Simulation summary

Q: What does RPBE//rev-vdW-DF2 give for CHC(a) → C2(a) + H(a) on the Mo(111) facet (remark: not checked against measurements)?
A: The reaction energy (each species adsorbed separately) is -0.32 eV.

Task: estimate the RPBE result for GaAs in F-43m (under uniaxial strain perpendicular to (110), in-plane lattice parameters fixed).
Answer: true tensile stress (at 1.2% tensile strain) 1.31 GPa, true tensile stress (at 3% tensile strain) 3.08 GPa, true tensile stress (at 6% tensile strain) 5.60 GPa, true tensile stress (at 9% tensile strain) 7.56 GPa, true tensile stress (at 12% tensile strain) 9.02 GPa and true tensile stress (at 15% tensile strain) 10.1 GPa

Task: estimate the scalar-relativistic MP2 result for an isolated neutral Os–Pb atom pair (lowest-energy state found, zero impact parameter, as a function of c.m. collision energy) (remark: not checked against measurements).
Answer: distance of closest approach (at 300 eV) 1.044 Å

Q: What does TASK on r2SCAN geometries give for SiGe (F-43m) with P on 6.25% of the Si sites (1.5×10²¹ cm⁻³) (ordered alloy, periodic array of neutral dopants, at the undoped r2SCAN lattice, no spin-orbit coupling) (remark: the same calculation in HSE06 missed its lab check)?
A: The theoretical change in the band gap on doping (between the host-like band edges) is -0.018 eV.

Task: estimate the r2SCAN on r2SCAN+rVV10 geometries result for a Cl atom (bonded to In) of intact adsorbed InCl3 on NiAl(110) (clean surface) (θ = 1.08 nm⁻²) (remark: a charge-transfer final state, so the main line may lie higher).
Answer: Bader charge of Cl (with the core hole, counting its charge) 0.06 e and adsorbate's gain of Bader electrons with the core hole (which overstates the charge transfer) 0.67

Q: What does ωB97X-D3(BJ) give for gaseous Pt(CO)2(PF3) (name: dicarbonyl(trifluorophosphine)platinum)?
A: The Pt-C distance (center to ligand) is 1.950 Å, the Pt-P distance is 2.209 Å, the C-Pt-C angle is 125 degrees, the smallest C-Pt-P angle is 117 degrees and the largest C-Pt-P angle is 118 degrees.

Task: estimate the LAK on r2SCAN geometries result for an O atom (bonded to 1 In, 1 Ga and 1 Zn; 3.14 Å from the defect) at an O vacancy (charge +2; the missing O was bonded to 1 In, 1 Ga and 2 Zn; nearest metals Zn at 2.1 Å, In at 2.5 Å, Ga at 2.6 Å, Zn at 2.7 Å and Zn at 3.5 Å) in amorphous In-Ga-Zn oxide (In:Ga:Zn = 4:2:3) (remark: such values missed their lab check; a learned potential made the glass; includes a lasting rearrangement of the glass).
Answer: quadrupole coupling C_Q of ¹⁷O 5.72 MHz

Q: What does rev-vdW-DF2 give for the reaction CH2CH2CH2C* → CHCH2CH2C* + H* on Ru(0001)?
A: The C-H distance in the transition state (breaking bond) is 1.58 Å, the magnitude of the transition state's imaginary frequency (rigid slab) is 775 cm-1, the net Bader charge on the adsorbate in the transition state is -0.74 e and the zero-point correction to the forward barrier is -0.15 eV.

Q: What does scalar-relativistic PBE0 give for an isolated pair of neutral He and Ta atoms (lowest electronic state found, relative to the separate atoms) (remark: not checked against measurements; lacks spin-orbit coupling, which matters here)?
A: The interaction energy (3.25 Å apart) is 0.033 eV.

Task: estimate the ωB97M-V/SMD//B3LYP-D4 with no outer waters result for the aqueous conversion of [WO2(C2H4NO2)(OH)(H2O)] (distorted octahedral, singlet, ligand bound by 1 amine N and 1 carboxyl O) to [WO2(C2H5NO2)(OH)2(H2O)] (octahedral, singlet, ligand bound by 1 carboxyl O, protonated at amine N) (balanced by liquid water; ligand, in any protonation state: glycinate) (remark: not checked against measurements).
Answer: standard Gibbs energy change at 25 °C 3.2 kJ/mol

Task: estimate the DFT-PBEsol result for a single Mo adatom on Cu(110) under 1.5% of biaxial tension (remark: not checked against measurements; the adatom is metastable, as it's lower once it enters or rearranges the surface).
Answer: hopping diffusion barrier in the easiest direction 0.185 eV, hopping diffusion barrier in the second easiest direction 1.635 eV and barrier for exchange with a surface atom 0.185 eV

Task: estimate the LAK on r2SCAN geometries result for a Ga atom (bonded to 5 O at 1.85 to 2.02 Å) in am-Ga2O3 (defect-free, melt-quenched sample 1) (remark: such values missed their lab check; a learned potential made the glass).
Answer: quadrupole coupling C_Q of ⁷¹Ga -24.6 MHz

Task: estimate the PBE0-D3(BJ)//ωB97X-D3(BJ) result for the gas-phase dissociative electron attachment e⁻ + Ta(NtBu)(OH)2 → Ta(OH)2⁻ + NtBu (remark: not checked against measurements).
Answer: thermochemical threshold energy at 0 K 5.30 eV

Task: estimate the DFT-r2SCAN result for a freestanding 0.42 nm (0001) film of VSi2 in P6222 ([11-20] transport, 2 ML slab, 300 K) (remark: not checked against measurements; magnetic here, unlike the bulk, perhaps spuriously).
Answer: ballistic conductance per width 1.19 G₀/nm, ballistic conductance per cross-sectional area 0.218 ×10¹⁵ S/m², ratio to the bulk's ballistic conductance per area 0.535, ratio to the bulk's conductivity (at the same constant relaxation time) 1.14 and share of the ballistic conductance in the better-conducting spin channel 50 %

Task: estimate the LC-ωPBE-D3(BJ)/SMD//B3LYP-D4 result for the aqueous cleavage of the Sn-O bond of Sn(CH3)(OH)2-OSn(OH)2CH3 (a cluster model of a tin-oxo resist) by two HF (reactants plus 3 explicit H2O, preformed etchant complex conc. 1 M, incoming group attaches to the metal first) (remark: this method missed its lab check; in ωB97M-V/SMD it lies below a neighboring minimum, so is no barrier from that side; includes the metal's uptake of water; the metal may hold too few waters; forms with a further bridge, which can be much lower, were left out).
Answer: Gibbs energy of the second transition state relative to the separated reactants (2 H transfers, 25 °C) -32.0 kJ/mol

Q: What does RPBE//PBE0-D3(BJ) give for the gas-phase reaction Al(dmap)I2 → Al(CH3N(CH2)CH2CH(CH3)O)I + HI (dmap: 1-dimethylamino-2-propoxide) (remark: not checked against measurements)?
A: The reaction enthalpy at 298 K is 224.8 kJ/mol.

Q: What does LDA + Kubo-Greenwood on PBEsol geometries give for randomly distributed substitutional Al on Cu sites in CuAl2 in I4/mcm (Cu-site fraction 9%, overall site fraction 2.9/100, no phonons, direction-averaged) (remark: not checked against measurements; the extrapolation to zero broadening is over 20% unsure; may be somewhat high, as the method gives the perfect crystal a resistivity too)?
A: The residual resistivity is 2.9 μΩ cm and the residual resistivity per defect concentration is 1.0 μΩ cm per % of sites.

Task: estimate the LAK on r2SCAN geometries result for an O atom (bonded to 2 In and 2 Zn; 3.10 Å from the defect) at an O vacancy holding one H (charge +1; as H on metal; the missing O was bonded to 1 In, 1 Ga and 1 Zn; nearest metals In at 2.1 Å, Zn at 2.4 Å, Ga at 3.3 Å, In at 3.5 Å and Zn at 3.7 Å) in amorphous InGaZnO4 with a low mass density of 5.24 g cm⁻³ (remark: such values missed their lab check; a learned potential made the glass; includes a lasting rearrangement of the glass).
Answer: quadrupole coupling C_Q of ¹⁷O -2.22 MHz

Task: estimate the PBE0-D3(BJ) result for the gas-phase reaction Co(CO)3 → Co(CO)2 + CO (remark: this method missed its lab check).
Answer: bond dissociation enthalpy at 298 K 136.1 kJ/mol and reaction entropy at 298 K and 1 bar 141 J/(mol K)

Task: estimate the binary-encounter-Bethe (BEB) theory on Hartree-Fock orbitals with an ωB97M-V threshold result for gaseous Ga(NH3) (name: amminegallium) (remark: not checked against measurements).
Answer: total electron-impact ionization cross section at 8 eV 1.83 Å², total electron-impact ionization cross section at 10 eV 2.73 Å², total electron-impact ionization cross section at 12 eV 3.60 Å², total electron-impact ionization cross section at 15 eV 4.59 Å², total electron-impact ionization cross section at 20 eV 5.83 Å² and total electron-impact ionization cross section at 30 eV 7.26 Å²

Q: What does DFT-HSE06 give for Si_W point defect in suspended monolayer WSi2N4 (remark: a charge is only barely stable)?
A: The most stable charge with Fermi level in mid gap is -1 e, the highest stable charge is 1 e and the lowest stable charge is -2 e.

Q: What does LC-ωPBE-D3(BJ)/SMD//B3LYP-D4 with no outer waters give for the aqueous conversion of [Ti(H3SiO4)(OH)3(H2O)2] (distorted octahedral, singlet, ligand bound by 1 O, protonated at O ×3) to [Ti(H3SiO4)(OH)3] (tetrahedral, singlet, ligand bound by 1 O, protonated at O ×3) (balanced by liquid water; ligand, in any protonation state: silicate) (remark: not checked against measurements)?
A: The standard Gibbs energy change at 25 °C is -15.9 kJ/mol.

Q: What does r2SCAN + a Boltzmann size-effect model give for h-Al2Ti ((110)-oriented top face, current lying in the (110) plane and normal to [001], single-crystalline, specularity p = 0, a axis shorter than b) (remark: not checked against measurements; its bulk resistivity comes from a calculation that missed its lab check)?
A: The square-wire resistivity at 295 K (5 nm wide) is 60.8 μΩ cm, the square-wire resistivity at 295 K (10 nm wide) is 37.9 μΩ cm and the square-wire resistivity at 295 K (20 nm wide) is 26.5 μΩ cm.

Task: estimate the DFT-HSE06 result for Rh on Ge's site in diamond-cubic Ge in Fd-3m (net spin 0 μB at charge +1 and 1 μB at charge 0).
Answer: mass-weighted displacement ΔQ between the charge states (+1/0) 3.29 amu^½ Å and largest displacement of an atom between the charge states (+1/0) 0.14 Å